{"formula": "Sc₂GeSe₄", "sg": "#227", "case": "H interstitial", "xc": "HSE06", "(−1/+1) level relative to the valence band maximum [eV]": 0.22, "(−1/+1) level's depth below the conduction band minimum [eV]": 1.03}
{"formula": "FePdPt₄", "sg": "#123", "xc": "r2SCAN", "universal anisotropy": 0.78}